Calculated properties

FeNi5Pd2 intermetallic (#139) was studied in r²SCAN, where its unscreened plasma energy of the conduction electrons equals 5.92 eV, its lowest of the three principal unscreened plasma energies equals 5.39 eV, its plasmonic FOM (−Re ε/Im ε) at 633 nm equals 0.80, its total solar absorptance of an opaque surface equals 27 %, its luminous transmittance of a 10 nm thick film equals 20 % and its spectral extent of optical hyperbolicity equals 0.00 eV.